| compound | system | method | remark | shortest Cu-C distance across the interface [Å] | shortest Cu-Si distance across the interface [Å] |
|---|---|---|---|---|---|
| the coincidence interface of Cu(111) with Si-terminated 3C-SiC(111) | matched at 13:9 surface cells, rotated by 13.9°, SiC strained by -1.4% and -1.4% | DFT (r2SCAN) | an idealized interface | 2.81 | 2.33 |